Simulation summary

TiRuSi [Ima2] | r²SCAN | shortest Ru–Si bond length 2.40 Å | shortest Ti–Si bond length 2.61 Å
monoclinic C35H27N3O2 [C2] | r²SCAN+rVV10 | C 2p orbital occupancy per atom 2.8 | VBM-referenced center of mass of the occupied C 2p partial DOS -4.27 eV | H 1s orbital occupancy per atom 0.7 | VBM-referenced center of mass of the occupied H 1s partial DOS -5.16 eV | O 2p orbital occupancy per atom 4.3 | VBM-referenced center of mass of the occupied O 2p partial DOS -4.44 eV
Rb3NaMg2Pb2 [Pm] | r²SCAN | formation energy per atom -0.19 eV per atom
hexagonal In3RuSn2Y3 [P-62m] | r²SCAN | reflectivity for light of wavelength 450 nm 56 % | reflectivity for light of wavelength 550 nm 46 % | reflectivity for light of wavelength 633 nm 47 % | reflectivity for light of wavelength 650 nm 47 %
orthorhombic Ru2ScSi [Cmcm] | r²SCAN | shortest Ru–Si bond length 2.42 Å | shortest Sc–Ru bond length 2.82 Å
rhombohedral Ag3Ba4 [R-3m] | r²SCAN | interband contribution to ε_2 at 3 eV 7.2 | interband contribution to ε_2 at 5 eV 3.5
tetragonal BaS5Y2Zn [I4/mcm] | r²SCAN | average Bader charge of Ba 1.53 e | average Bader charge of Y 2.03 e | average Bader charge of Zn 0.94 e | average Bader charge of S -1.31 e
U(C2O4)2·2H2O [C2/c] | r²SCAN+rVV10 | net magnetization 0.11 μB/atom
orthorhombic Hf2In3Ir2Zr [Amm2] | r²SCAN | Re ε_r at 633 nm wavelength 2.6 | imaginary part of the relative permittivity at 633 nm 27
tetragonal AlCr4Si [P4/mmm] | r²SCAN | reflectivity for light of wavelength 450 nm 55 % | reflectivity for light of wavelength 550 nm 52 % | reflectivity for light of wavelength 633 nm 50 % | reflectivity for light of wavelength 650 nm 50 %
CsBr2 [I4/mmm] | r²SCAN+rVV10 | average electron effective mass 1.50 m₀
hexagonal BaBiPd [P6_3/mmc] | r²SCAN+rVV10 | formation energy per atom -0.84 eV per atom
rhombohedral AlLa2Mg3 [R-3m] | r²SCAN | unscreened intraband plasma energy 3.74 eV | minimum unscreened plasma energy over polarizations 3.29 eV | lowest bulk plasmon energy 11.39 eV | negative of the ratio of the real to the imaginary part of the permittivity at 633 nm 0.51 | α_s (opaque sample) 34 % | light transmittance τ_v of a 10 nm layer 23 %
cubic Li3N3U [Pm-3m] | r²SCAN | formation energy per atom -1.16 eV per atom
ziesite (Cu2O7V2) | r²SCAN | shortest V–O bond length 1.65 Å | shortest Cu–O bond length 1.90 Å
AuCu3-type Pb3Pu | r²SCAN | formation energy per atom -0.35 eV per atom
Ta2FeGa3 [P63/mmc] | r²SCAN | net magnetization 0.00 μB/atom
trigonal MoV2W6 [P-3m1] | r²SCAN | density of states at the Fermi level 0.40 per eV per atom
CaPtZn [P-62m] | r²SCAN | plasma energy ħω_p 4.44 eV | v_F,rms 7.41 ×10⁵ m/s | product of resistivity and mean free path 19.2 ×10⁻¹⁶ Ω m² | ħω_p,min 4.33 eV | maximum plasma energy ħω_p 4.50 eV | figure of merit ρλ along the optimal transport axis 18.7 ×10⁻¹⁶ Ω m²
rhombohedral Ba3GdIrO6 [R-3c], Ir-193 Moessbauer spectrometry | r²SCAN | isomer shift (IS) at the Ir site relative to Ir metal -1.85 mm/s
trigonal BiCrO6Os [P-31c] | r²SCAN+U | formation energy per atom -1.58 eV per atom
orthorhombic Al4MgNi [Pmma] | r²SCAN | electric field gradient V_zz at Mg -1.61 ×10²¹ V/m² | electric field gradient asymmetry η at the magnesium nucleus 0.55 | magnitude of the Mg quadrupole coupling constant 7.73 MHz | highest-frequency Mg NQR line 2.20 MHz | electric field gradient V_zz at Ni -0.81 ×10²¹ V/m² | electric field gradient asymmetry η at the nickel nucleus 0.05
rhombohedral AmO3Ra [R-3c] | r²SCAN | shortest Am–O bond length 2.22 Å | shortest Ra–O bond length 2.91 Å
tetragonal Al2BaSi2 [I4/mmm] | r²SCAN | Ba 5p orbital occupancy per atom 6.0 | E_F-referenced center of mass of the occupied Ba 5p partial DOS -13.91 eV | Al 3p orbital occupancy per atom 2.0 | E_F-referenced center of mass of the occupied Al 3p partial DOS -4.78 eV | Si 3p orbital occupancy per atom 3.4 | E_F-referenced center of mass of the occupied Si 3p partial DOS -2.55 eV
rhombohedral MgSe8Sr3Y3 [R-3m] | r²SCAN+rVV10 | perceptual lightness L* 47 | a* (CIELAB colour) -1 | CIE b* -7 | CIELAB chroma C* 7
tetragonal CrCu2Se4 [I-42m] | r²SCAN+rVV10 | shortest Cr–Se bond length 2.26 Å | shortest Cu–Se bond length 2.36 Å
orthorhombic CsN3O4 [Pca2_1] | r²SCAN | average Bader volume of Cs 36.2 Å³ | average Bader volume of N 8.8 Å³ | average Bader volume of O 16.5 Å³
tetragonal MoRuZn [I4mm] | r²SCAN | average Bader volume of Mo 14.5 Å³ | average Bader volume of Ru 16.2 Å³ | average Bader volume of Zn 12.1 Å³
Mn2O(PO4)2 [Pnma] | r²SCAN+U | calculated energy gap 0.86 eV
monoclinic Ag2Cu4Y3 [C2/m] | r²SCAN | volume 19.4 Å³/atom
tetragonal MgTe5Y4 [I4/m] | r²SCAN+rVV10 | reflectivity for light of wavelength 450 nm 17 % | reflectivity for light of wavelength 550 nm 13 % | reflectivity for light of wavelength 633 nm 35 % | reflectivity for light of wavelength 650 nm 40 %
monoclinic C13H17BrO5S [P2_1] | r²SCAN+rVV10 | C 2p orbital occupancy per atom 2.9 | VBM-referenced center of mass of the occupied C 2p partial DOS -4.21 eV | H 1s orbital occupancy per atom 0.7 | VBM-referenced center of mass of the occupied H 1s partial DOS -4.70 eV | O 2p orbital occupancy per atom 4.6 | VBM-referenced center of mass of the occupied O 2p partial DOS -3.36 eV